First-principles data

Task: estimate the DFT-r2SCAN result for Co8Fe4Si3Sn (Pm-3m).
Answer: density of states within about 0.4 eV of the Fermi level 0.356 states/eV per atom, spin polarisation near the Fermi level -16.84 % and largest spin moment on one atom 3.137 μB

Task: estimate the BLYP result for Au3InSb2 (Cmcm) (+1% uniaxial strain along [100]).
Answer: density of states within about 0.4 eV of the Fermi level 0.378 states/eV per atom